| Crystal | Space group | Case | Method | Remark | Result |
|---|---|---|---|---|---|
| Ta3V3Rh2 | R32 | - | HISS | doubtful: the average over energy may be far from the value at the Fermi level itself, and can even change the other way | DOS near E_F (about ±0.4 eV) 0.389 states/eV per atom |
| tetragonal Ga5Mg2 | I4/mmm, tetragonal | neutral V_Ga (9-fold site), simulation box of 28 atoms | DFT (PBEsol) | - | DOS near E_F (about ±0.4 eV) 0.342 states/eV per atom |
| tetragonal Cu2AuPt9 | P4/mmm, tetragonal | - | DFT (PBEsol) | - | DOS near E_F (about ±0.4 eV) 0.901 states/eV per atom |
| cubic Pd7Co | Fm-3m, cubic | Ag_Pd (next to 2 Co and 10 Pd), 1 out of 28 | r2SCAN meta-GGA | - | DOS near E_F (about ±0.4 eV) 0.932 states/eV per atom; DOS spin polarization near E_F -42.50 %; total spin magnetic moment of the cell 19.21 Bohr magnetons; maximum local spin moment 2.402 Bohr magnetons |
| rhombohedral SnCdAsSb | R3m, rhombohedral | Zn_Cd, 1 out of 7 | DFT (PBEsol) | - | DOS near E_F (about ±0.4 eV) 0.115 states/eV per atom |
| ZrNi8Zn3 | P3m1 | Al substituting for Zn (next to 12 Ni, 1 Zn and 3 Zr), 1 in 9 | r2SCAN meta-GGA | - | DOS near E_F (about ±0.4 eV) 0.946 states/eV per atom |
| Y3ZrO | R-3m | W substituting for Zr, 1 in 7 | r2SCAN-L | - | DOS near E_F (about ±0.4 eV) 1.153 states/eV per atom |
| tetragonal Zn4AgBa2Ge3 | P-4m2, tetragonal | - | HSE06 hybrid DFT | - | DOS near E_F (about ±0.4 eV) 0.284 states/eV per atom |